DFT results

crystal & case & functional & remark & result \\
\hline
Ni-decorated (21$\bar{3}$1) twin boundary in hcp Ru & substituting for Ru 1.3 Å from the boundary plane, one solute atom per 0.93 nm² & r²SCAN & this method missed its lab check & solute segregation energy, referenced to a substitutional site in bulk Ru (negative values favour segregation) -0.55 eV \\
Ag at the Ru/TiN coincidence phase boundary, (0001) plane of Ru against the Ti-terminated (111) plane of TiN & one solute atom per 1.01 nm², matched at 16:13 surface cells, rotated by 13.9°, TiN strained by 0.3% and 0.3% & r²SCAN & not checked against measurements; an idealized interface, with no sites tried inside the TiN & segregation energy at the preferred site with respect to the substitutional position in bulk Ru (negative = exothermic) -0.75 eV \\